| crystal | case | functional | remark | Bader charge of the attacked Zn [e] | Bader charge of the leaving O [e] | Bader charge of the molecule's O [e] | Bader charge of the transferred H [e] |
|---|---|---|---|---|---|---|---|
| amorphous phase of InGaZnO4 | reaction Zn-O + CH3OH → Zn-OCH3 + H-O of one molecule with one Zn-O bond, at one 2.05 Å bond picked for a low transition state, with the attacked Zn bonded to 4 O, and the leaving O to 2 Ga and 2 Zn at angles of 99°, 113° and 126° to the bond, in the product | r²SCAN+rVV10 | a learned potential made the glass; other bonds change too; the molecule falls apart with no barrier | 1.29 | -1.33 | -1.22 | 0.65 |